DFT results

ωB97M-V//PBE0-D3(BJ) gives the gas-phase reaction Al(N(CH3)2)2(iPr-amd) → Al(CH3CH(CH2)NC(CH3)NCH(CH3)CH3)(N(CH3)2) + HN(CH3)2 (iPr-amd: N,N'-diisopropylacetamidinate) (remark: not checked against measurements) a ΔH_298K of reaction of 212.2 kJ/mol.
PBE0-D3(BJ) gives the gas-phase reaction ScCp2Cl → ScCpCl + Cp (remark: not checked against measurements) a ΔH_298K of reaction of 399.4 kJ/mol and a Δ_rS(298 K, 1 bar) of 214 J/(mol K).
ωB97M-V//PBE0-D3(BJ) predicts that the gas-phase reaction Fe(Me-amd)3 + H2O → Fe(OH)(Me-amd)2 + HMe-amd (Me-amd: N,N'-dimethylacetamidinato) (remark: not checked against measurements; a ground state's spin is unsure) has a ΔH_298K for the reaction of 11.0 kJ/mol, a Gibbs free energy of reaction at 298 K and 1 bar of 0.0 kJ/mol, a Gibbs free energy of reaction at 500 K and 1 bar of -10 kJ/mol and a Gibbs free energy of reaction at 700 K and 1 bar of -20 kJ/mol.
CCSD(T)//PBE0-D3(BJ) predicts that the gas-phase reaction Pt(MeCp)Me3 + H2O → PtMe3(OH) + MeCpH (remark: not checked against measurements; a structure keeps a stray imaginary mode) has a ΔH_298K for the reaction of 166.8 kJ/mol.
PBE0-D3(BJ) gives the gas-phase reaction Hf(iBu)Cl3 → HfHCl3 + Me2C=CH2 (remark: not checked against measurements) a ΔH_298K for the reaction of 129.7 kJ/mol and an entropy change of the reaction at 298 K and 1 bar of 169 J/(mol K).
ωB97M-V//ωB97X-D3(BJ) gives the gas-phase reaction SiCl(CH3)3 + Si(O)(OSiH3)2 → Si(CH3)3(OSiCl(OSiH3)2) (second reactant: a molecular model of a silanone, which is an Si=O; surface modeled: silica) (remark: not checked against measurements) a 298 K reaction enthalpy of -305.7 kJ/mol, a Gibbs free energy of reaction at 100 °C and 1 bar of -241.5 kJ/mol, a Gibbs free energy of reaction at 200 °C and 1 bar of -223.2 kJ/mol, a Gibbs free energy of reaction at 300 °C and 1 bar of -204.8 kJ/mol and a Gibbs free energy of reaction at 400 °C and 1 bar of -186.5 kJ/mol.
ωB97M-V//ωB97X-D3(BJ) gives the gas-phase protolysis AlF3 + HCl → AlClF2 + HF a 298 K reaction enthalpy of 23.9 kJ/mol, a Gibbs free energy of reaction at 100 °C and 1 bar of 20.8 kJ/mol, a Gibbs free energy of reaction at 200 °C and 1 bar of 20.0 kJ/mol, a Gibbs free energy of reaction at 300 °C and 1 bar of 19.1 kJ/mol and a Gibbs free energy of reaction at 400 °C and 1 bar of 18.1 kJ/mol.
r2SCAN+rVV10//PBE0-D3(BJ) gives the gas-phase reaction Al(CH3CH(CH2)CH3)2F → Al(CH3CH(CH2)CH3)(CH3)F + CH3CHCH2 (remark: not checked against measurements) a ΔH_298K of reaction of 79.7 kJ/mol.
ωB97M-V//PBE0-D3(BJ) gives the gas-phase reaction Si3H8 → SiH3SiSiH3 + H2 (remark: not checked against measurements) a ΔH_298K of reaction of 223.6 kJ/mol.
CCSD(T)//ωB97X-D3(BJ) gives ScCl3 + CH3 → ScCl2 + CH3Cl (abstraction, gas phase) (remark: the same calculation in ωB97M-V missed its lab check on transition metals' reaction enthalpies) a 298 K reaction enthalpy of 170.2 kJ/mol.
CCSD(T)//PBE0-D3(BJ) predicts that the gas-phase reaction Ru(MeCp)(dmpd) + NH3 → Ru(dmpd)(NH2) + MeCpH (dmpd: 2,4-dimethylpentadienyl) (remark: not checked against measurements) has a ΔH_298K for the reaction of 251.0 kJ/mol.
ωB97M(2)//PBE0-D3(BJ) gives the gas-phase reaction Co(acac)2 → Co(acac)(CH3) + CH3C(O)CHCO (acac: acetylacetonate) (remark: not checked against measurements) a ΔH_298K of reaction of 305.1 kJ/mol.